Formula	Symmetry	System	Functional	Remark	Result
amorphous SiO2 network	-	one triplet O2 molecule, permeation bottleneck of one glass cell, within a ring comprising 9 silicon and 9 oxygen atoms, nearest atom of the undisturbed matrix 2.25 Å from the centre, shortest contact 2.56 Å, O to O	transition-state theory on r2SCAN+rVV10	not checked against measurements; a learned potential made the glass; the search can miss sites where the gas takes an electron or reacts; uncertain by an order of magnitude or more	log10 P at 25 °C for that cell (dilute-gas permeability P in mol/(m·s·Pa)) -25.8; log10 P at 200 °C for that cell (dilute-gas permeability P in mol/(m·s·Pa)) -21.9; log10 P at 400 °C for that cell (dilute-gas permeability P in mol/(m·s·Pa)) -19.9; log10 P at 900 °C for that cell (dilute-gas permeability P in mol/(m·s·Pa)) -17.7
ordered Hf0.5Zr0.5O2	P-1	substitutional magnesium impurity at the zirconium site, ordered phase of the alloy	r2SCAN	-	Q_Bader(Mg), q = 0 1.78 e; Q_Bader(Mg), q = -2 1.78 e